When the (001) surface of β-FeB (space group Pnma) (8.0 Å film) is calculated with DFT-PBEsol, the average DOS within approximately ±0.2 eV of the Fermi level is 0.678 states/eV per atom, the spin polarization near E_F is -37.46 % and the largest atomic spin magnetic moment is 1.978 μ_B.